DFT results

Crystal; Case; Theory; Remark; Result
low-density amorphous InGaZnO₄ (5.24 g/cm³); "O atom (bonded to 2 In and 2 Zn; 3.61 Å from the defect) at an O vacancy holding two H (charge +2; as one H on metal and a hydroxyl; the missing O was bonded to 2 Ga and 2 Zn; nearest metals Ga at 1.8 Å, Ga at 1.9 Å, Zn at 2.6 Å, Zn at 3.4 Å and Zn at 3.6 Å)"; DFT (r2SCAN); "such values missed their lab check; a learned potential made the glass; includes a lasting rearrangement of the glass"; "¹⁷O quadrupolar coupling constant C_Q -2.98 MHz; quadrupolar asymmetry 0.83"
Si in place of C close to the boundary between the SiO₂ film and the 4H-SiC(11-20) substrate; 3.7 Å into the 4H-SiC from interface 2, at a site bonded to 4 Si; hybrid DFT (HSE06); "one site in one model; its depth differs with its charge"; "total spin magnetic moment (q = +3) 1 Bohr magnetons; minimum bond length at the Si atom (Si–C bond), charge state +3 1.879 Å; IAO atomic charge of Si for the defect in charge state +3 0.74 e; max. Hirshfeld spin per atom (Si, q = +3) 0.16 Bohr magnetons"
Si(100)-(2×1), with one OH and one H on each dimer, and every OH on the same side of the row; etch step (*Si)2(*SiH)Si(OH) + HF(g) + H2O(g) → (*Si)(*SiH)SiF(OH) + *SiH + H2O(g) (HF breaking the Si-Si back bond, with H2O as the proton's relay), 1.18 nm² cell; rev-vdW-DF2//r²SCAN+rVV10; "r2SCAN+rVV10 missed its lab check on barriers; a higher saddle may lie on the way"; "activation barrier relative to the adsorbed state 1.85 eV; energy of the transition state relative to the isolated reactants 0.46 eV; transition-state energy relative to the adsorbed products 1.82 eV"
single W-for-Ti substitution 4.0 Å under the terminating Al plane of Al₃Ti(110); -; rev-vdW-DF2; this method missed its lab check on pure metals; substitution energy E_sub (W on the Ti site, elemental solid reference states) 0.69 eV
monoclinic hafnium oxide; pair made of Y at the Hf position and a H interstitial defect (Y_Hf–Hᵢ), charge 0, atom: O with 1 H at 0.98 Å, 2 Hf at 2.14 to 2.24 Å, 1 Y at 2.27 Å and 1 O at 2.57 Å, 1.0 Å from the defect; PBEsol ΔSCF on r²SCAN geometries; such values missed their lab check; "O 1s core-level shift relative to the same site in the perfect crystal 1.95 eV; ΔEB(O 1s) relative to the perfect-crystal O site average 1.72 eV"
hcp–bcc heterophase boundary joining Ti(0001) to Mo(110); the lowest in energy of 3 small samples, listed from the bottom up, matched at 14:15 surface cells, strained by up to 0.7%, close-packed rows parallel, with about 50% of the atoms exchanged at random between the two interfacial planes; RPBE; "the same calculation in r2SCAN missed its lab check; the mixing is imposed, and needn't be stable"; W_adh for Ti (bottom)/Mo (top), incl. unmixing energy 4.71 J/m^2
bare Ru(0001) surface; "reaction HfCl4 → HfCl3* + Cl* at a full inhibitor layer of HCOOH (bound by HCOOH → CHO2* + ½ H2; 7.6 per nm²), less one molecule per cell,, 1.57 nm² cell, gas at 10 Pa"; transition-state theory on r²SCAN+rVV10; "not checked against measurements; a lower path may exist; from a constrained structure, not a true saddle; the inhibitors move aside, over an unknown barrier; the product can fall back, so it assumes a further step that takes 1 s; the top may be a constrained point on the way into the layer; with estimated vibrations"; "log10 of the net turnover frequency in s⁻¹ at 150 °C, neglecting competing reactions -16.3; log10 of the net turnover frequency in s⁻¹ at 250 °C, neglecting competing reactions -13.2; log10 of the net turnover frequency in s⁻¹ at 350 °C, neglecting competing reactions -11.1"
MoOCl₄(a) → MoOCl₃(a) + Cl(a) on the Mo(110) surface with a preadsorbed silicon density of 10.7 atoms/nm²; 1.12 nm² cell; rev-vdW-DF2; "this method missed its lab check on clean surfaces' barriers; the surface itself rearranges; an adsorbed state may be short-lived; it may split as it lands; a ligand has nearly left the adsorbed molecule"; Ea from the adsorbed reactant 0.27 eV